1. MgSnO2 (Imma, orthorhombic), +0.5% uniaxial strain along [010]: PBE+D3(BJ) energy relative to the unstrained structure 0.260 meV atom⁻¹, σ_uniaxial (tensile > 0) 1.039 GPa
2. α-NiS (P63/mmc), +2% biaxial strain in the (0001) plane: MACE-MPA-0 (machine-learned potential) energy relative to the unstrained structure 6.492 meV atom⁻¹, average in-plane stress (tensile positive) 3.801 GPa
3. InGaAlP3 (P3m1, trigonal), +2.25% biaxial strain in the (11-20) plane, other dimensions held: PET-OMAD-S (machine-learned potential) energy relative to the unstrained structure 11.80 meV atom⁻¹, average in-plane stress (tensile positive) 3.672 GPa
4. 1T-stannic selenide, -1.5% biaxial strain in the (0001) plane: DFT-LDA energy relative to the unstrained structure 4.208 meV atom⁻¹, average in-plane stress (tensile positive) -1.877 GPa
5. Sb2Te3, sheet, -0.5% biaxial strain in its plane: DFT-LDA energy relative to the unstrained structure 0.446 meV atom⁻¹, average in-plane stress σ2D (+ tensile, − compressive) -0.423 N/m
6. SiO2 (P6222), +3% biaxial strain in the (10-10) plane, other dimensions held: DFT (PBEsol) energy relative to the unstrained structure 22.59 meV atom⁻¹, average in-plane stress (tensile positive) 8.679 GPa
7. HfSi3O8 (C2), +1.6% uniaxial strain along [001]: PET-OMAD-S (machine-learned potential) energy relative to the unstrained structure 0.514 meV atom⁻¹, σ_uniaxial (tensile > 0) 0.573 GPa
8. zinc-blende GaAs (F-43m), +1% biaxial strain in the (110) plane: DFT (PBE) (remark: doubtful: it includes the strain energy of another functional's geometry) energy relative to the unstrained structure -4.015 meV atom⁻¹
9. wurtzite magnesium monoxide, +1.12% shear strain between [1-100] and [11-20]: DFT (PBEsol) energy relative to the unstrained structure 0.263 meV atom⁻¹, shear stress σs 0.508 GPa
10. GeBi2Te4 (R-3m), -1% biaxial strain in the (0001) plane: DFT-LDA energy relative to the unstrained structure 1.558 meV atom⁻¹, average in-plane stress (tensile positive) -0.785 GPa
11. μ-Ta7Fe6, +0.8% biaxial strain in the (0001) plane: CHGNet 0.3.0 (machine-learned potential) energy relative to the unstrained structure 1.221 meV atom⁻¹, average in-plane stress (tensile positive) 1.868 GPa
12. SnGe3S2Se2 (Pm, monoclinic), +2.4% biaxial strain in the (001) plane: rVV10 energy relative to the unstrained structure 6.760 meV atom⁻¹, average in-plane stress (tensile positive) 1.714 GPa